Compound & Symmetry & System & Functional & Remark & Result \\
\hline
zinc-blende InP & F-43m & C on P's site next to P on In's site, charge -1, C3v symmetry, local vibrational mode: the 3rd highest of 6, 2-fold degenerate, in a phonon gap & r²SCAN & its lab check passed, but had no case like this & harmonic wavenumber 253 cm-1; harmonic wavenumber (64-site cell, one k-point) 254 cm-1; harmonic wavenumber (¹³C in place of ¹²C at the defect's C) 252 cm-1 \\
a-InZnO (In:Zn = 1:2) & - & metal with a share of the trapped electrons at an O vacancy (charge 0) & HSE06 ΔSCF on r2SCAN geometries & not checked against measurements; a learned potential made the glass; some sites may ionize in a larger cell; some sites aren't minima in HSE06; some sites include a lasting rearrangement of the glass & core-level Zn 2p binding-energy shift (relative to its element's mean in the defect-free film, mean over the 19 sites where it's bonded to 3 O) 0.01 eV \\
the aqueous cleavage of the Si-Si bond of Si(OH)3-SiH2F (a cluster model of silicon) by water & - & 3 further explicit waters, in pure water, associative path & ωB97M-V/SMD//B3LYP-D4 & this method missed its lab check & Gibbs energy of the product complex relative to the separated reactants (25 °C) -108.2 kJ/mol \\
monoclinic HfO2 & P21/c & Ca on Hf's site next to interstitial Cu, charge 0, spin 1/2, about C1 symmetry, nucleus: O with 1 Cu at 1.90 Å, 2 Hf at 2.05 to 2.13 Å and 1 Ca at 2.32 Å, 1.9 Å from the atom with the most spin & HSE06 & - & isotropic ¹⁷O hyperfine coupling a -34.7 MHz; axial ¹⁷O hyperfine coupling b (A∥ = a + 2b) -15.9 MHz; quadrupole coupling eQVzz/h of ¹⁷O -3.55 MHz; field-gradient asymmetry η 0.45; net spin on the atom (in its Voronoi cell) 0.088 electrons; net s spin on the atom (in its PAW sphere) 0.005 electrons \\